Calculated properties

crystal & symmetry & system & observed & theory & result \\
\hline
ZrTiO4 & I-4m2 & +1% biaxial strain in the (001) plane & unstrained ZrTiO4 (orthorhombic, Pbcn): density 5.15 g/cm³ (theoretical density from unit cell) & DFT-LDA & a 3.899 angstrom; length of lattice vector c 9.940 angstrom; ρ_calc 4.464 g/cm³; average nearest-neighbor distance 1.968 angstrom; distance from titanium to the closest atom in its first coordination shell 1.942 angstrom; first-shell Ti bond distance (max.) 1.979 angstrom \\
Co4GeSi3 & R3 & uniaxial [0001] strain of +1% & - & DFT (PBEsol) & a 6.253 angstrom; length of lattice vector c 7.809 angstrom; ρ_calc 7.396 g/cm³; average nearest-neighbor distance 2.319 angstrom; distance from germanium to the closest atom in its first coordination shell 2.367 angstrom; first-shell Ge bond distance (max.) 2.762 angstrom \\
Nb2S2TeSe & R3m & - & - & PBE+D3(BJ) & a 3.423 angstrom; length of lattice vector c 73.70 angstrom; ρ_calc 6.083 g/cm³; average nearest-neighbor distance 2.538 angstrom; distance from selenium to the closest atom in its first coordination shell 2.614 angstrom; first-shell Se bond distance (max.) 2.616 angstrom \\
Ga4CaO7 & C2/c & (001) biaxial strain, ε = -1% & - & DFT (PBE) & a 13.14 angstrom; unit-cell parameter b 9.130 angstrom; length of lattice vector c 5.715 angstrom; ρ_calc 4.303 g/cm³; average nearest-neighbor distance 1.884 angstrom; distance from calcium to the closest atom in its first coordination shell 2.302 angstrom \\